Computed values

| Compound | Functional | Remark | Static relative permittivity εr |
|---|---|---|---|
| amorphous Ti89Ta11 oxide | r²SCAN | a learned potential made the glass | 29.4 |
| amorphous As0.27Sb0.13Se0.6 | r²SCAN | a learned potential made the glass | 15.2 |